First-principles data

According to SevenNet-0+D3(BJ) (machine-learned potential), Ag1 H3 Li2 [C2/m] has a ΔH_f of -0.28 eV atom⁻¹.

At the SCAN level, Ge2 O6 Sn1 [C222] shows a computed min. direct gap of 2.857 eV.

According to LDA, Hf1 Mo4 N6 Zr1 [C2/m] has an electronic DOS in a window of about ±0.4 eV centered on the Fermi energy of 0.498 states/eV per atom.

According to GGA-PBEsol, B2 Mn1 Nb2 [P4/mbm] ((100)-layered antiferromagnetic order) has a mass density of 7.902 g cm⁻³ and a ⟨d_NN⟩ of 2.153 Å.